Simulation summary

amorphous-phase Si2N2O, reaction Si-O + NH3 → Si-NH2 + H-O of one molecule with one Si-O bond, in the product state for one 1.63 Å bond selected for its low-energy transition state, attacked Si coordinated to 3 O and 1 N, leaving O to 2 Si at 122° to that bond by r²SCAN+rVV10 (remark: a learned potential made the glass; the attacked bond doesn't fully break) → atoms-in-molecules (AIM) charge on the Si undergoing attack 3.19 e, Bader charge of the leaving oxygen -1.52 e, Bader charge of the nitrogen from the molecule -1.60 e, net Bader charge on the transferring H 0.67 e